First-principles data

Crystal; Symmetry; System; experiment; Method; Remark; Result
Mn4InAlB4 (manganese indium aluminum boride); Cmmm; no spin; -; r²SCAN; -; average DOS within approximately ±0.4 eV of the Fermi level 0.576 states/eV per atom
Mo3ReS8 (molybdenum rhenium sulfide); Pmm2; -; -; PBE; -; average DOS within approximately ±0.4 eV of the Fermi level 0.240 states/eV per atom
NiAuAg6In4 intermetallic; Cm; -; -; r²SCAN; -; average DOS within approximately ±0.4 eV of the Fermi level 0.337 states/eV per atom
La3Mo2N3O4; I-4m2; -; -; r²SCAN+D3(BJ); -; average DOS within approximately ±0.4 eV of the Fermi level 0.254 states/eV per atom
W3MoGeSi7; Pmm2; +2.25% shear strain between [001] and [010]; -; PBEsol; -; "average DOS within approximately ±0.4 eV of the Fermi level 0.143 states/eV per atom; energy difference ΔE with respect to the unstrained lattice 4.364 meV per atom; shear stress τ 4.570 GPa"
Cu3Se2Te; P3m1; +3% biaxial strain in the (0001) plane; -; PBEsol; -; "average DOS within approximately ±0.4 eV of the Fermi level 0.362 states/eV per atom; energy difference ΔE with respect to the unstrained lattice 12.97 meV per atom"
TiCr2NbO8 (titanium chromium niobium oxide); Cmmm; at 4 GPa; -; r²SCAN; -; "average DOS within approximately ±0.4 eV of the Fermi level 0.203 states/eV per atom; near-E_F spin polarization 100 %; maximum local spin moment 2.525 μ_B"
V3O4; Fd-3m; -; -; LDA; -; "average DOS within approximately ±0.4 eV of the Fermi level 0.955 states/eV per atom; near-E_F spin polarization 23.28 %; maximum local spin moment 1.257 μ_B"
NbMo3S7Se; Pm; -1.5% biaxial strain in the (001) plane; -; r²SCAN+rVV10; -; average DOS within approximately ±0.4 eV of the Fermi level 0.284 states/eV per atom
zeta-Mn2N; -; +1.2% uniaxial strain along [001]; unstrained Mn2N (orthorhombic, Pbcn): ordered moment 1.6 μB (for Mn, 120 K); PBEsol; -; "average DOS within approximately ±0.4 eV of the Fermi level 0.780 states/eV per atom; near-E_F spin polarization 4.57 %; maximum local spin moment 2.086 μ_B"
filled skutterudite LaFe4P12; -; +0.75% biaxial strain in the (001) plane; -; r²SCAN+rVV10; doubtful; average DOS within approximately ±0.4 eV of the Fermi level 0.291 states/eV per atom
ordered MoSe0.5Te1.5; Pm; +2% biaxial strain in the (001) plane, other dimensions held; -; LDA; -; "average DOS within approximately ±0.4 eV of the Fermi level 0.376 states/eV per atom; energy difference ΔE with respect to the unstrained lattice 11.16 meV per atom; average in-plane stress (σ_xx + σ_yy)/2 (tensile > 0) 3.623 GPa"
Mo2V2S7Te; P3m1; -; -; LDA; -; "average DOS within approximately ±0.4 eV of the Fermi level 0.441 states/eV per atom; near-E_F spin polarization -7.89 %; maximum local spin moment 0.417 μ_B"
Li3FeN2 (lithium iron nitride); Ibam; -0.5% uniaxial strain along [010]; -; PBEsol; -; "average DOS within approximately ±0.4 eV of the Fermi level 0.377 states/eV per atom; near-E_F spin polarization -30.29 %; maximum local spin moment 0.570 μ_B; energy difference ΔE with respect to the unstrained lattice 0.255 meV per atom; uniaxial stress (+ tensile, − compressive) -1.219 GPa"
HfRu2IrO8 (hafnium ruthenium iridium oxide); Pmmm; +4.5% biaxial strain in the (100) plane; -; r²SCAN; -; average DOS within approximately ±0.4 eV of the Fermi level 0.632 states/eV per atom
Mn3GaN (manganese gallium nitride); Pm-3m; spins alternating (111) planes; Mn3GaN (cubic, Pm-3m): ordered moment 2.34 μB (for Mn, 4.2 K); SCAN; -; "average DOS within approximately ±0.4 eV of the Fermi level 0.592 states/eV per atom; maximum local spin moment 2.889 μ_B"